Calculated properties

[LDA] RuTi2 [No. 139]: near-Fermi-level density of states (DOS, window half-width ≈ 0.2 eV) = 1.040 states/eV per atom, avg. Fermi velocity vF = 2.890 10⁵ m/s
[PBEsol] CsBiN [No. 12], +2% biaxial strain parallel to (010), zero out-of-plane strain: near-Fermi-level density of states (DOS, window half-width ≈ 0.2 eV) = 0.574 states/eV per atom, E(ε) − E(0) = 2.361 meV/atom, mean in-plane normal stress in the tension-positive convention = 0.486 GPa
[LDA] LaAuZn2Al [Imm2]: near-Fermi-level density of states (DOS, window half-width ≈ 0.2 eV) = 0.631 states/eV per atom
[rev-vdW-DF2] Mo2GaC [No. 160]: near-Fermi-level density of states (DOS, window half-width ≈ 0.2 eV) = 0.536 states/eV per atom, avg. Fermi velocity vF = 4.461 10⁵ m/s